{"compound": "hexagonal lanthanum(III) oxide", "space_group": "#164", "system": "V(O)–V(O) pair, charge +1, spin 1/2, on the O site with 6 La at a mean 2.73 Å and the O site with 4 La at a mean 2.39 Å, about Cs symmetry, nucleus: La with 6 O at 2.33 to 2.74 Å, 6.69 Å from the atom with the most spin", "method": "r2SCAN on HSE06 geometries", "remark": "hardly checked against measurements for such a metal; the orbital term is left out, and may be large; the isotropic part lacks core polarization", "isotropic ¹³⁹La hyperfine coupling a [MHz]": 128, "axial ¹³⁹La hyperfine coupling b (A∥ = a + 2b) [MHz]": 18.1}